Calculated properties

AlInMg (100) surface (P4/nmm), film thickness 6.2 Å by HSE12s (remark: doubtful: it includes the strain energy of another functional's geometry) → surface formation energy 0.56 J m-2
Al$_3$Mg$_3$RhSi$_2$ (P$\bar{6}$2m) by HISS → theoretical bandgap energy 0.00 eV
CoH$_6$K$_2$O$_8$P$_2$ (C2/m), S incorporated on the O sublattice (SO) (2-fold site), 1 of 16 replaced by r2SCAN → energy of substitution 2.82 eV
Gd$_7$I$_{12}$Ru (R$\bar{3}$), Br incorporated on the I sublattice (BrI) (site 2 of 2), 8.33% Br-doped by PBEsol → net spin magnetisation per cell 50.01 Bohr magnetons, highest spin moment of any atom 6.968 Bohr magnetons
PdNi2P (Cmcm), (001) surface, 13.0 Å film by PBEsol → surface formation energy 2.20 J m-2
Al$_2$CaSi$_2$Y (C2/m) by r2SCAN+SOC → atomic volume 21.2 A^3/atom
OZr$_4$ (Pm$\bar{3}$m), neutral O vacancy (VO), O-rich environment, 40 atoms per supercell by AM05 (remark: doubtful: it includes the strain energy of another functional's geometry) → energy of formation 6.21 eV
CaMoO$_6$Sc$_2$ (R3), N incorporated on the O sublattice (NO) (4-fold site), 1 of 24 replaced by r2SCAN+rVV10 → theoretical largest energy gap near the Fermi level 2.018 eV, theoretical gap between the highest occupied and lowest unoccupied levels 0.581 eV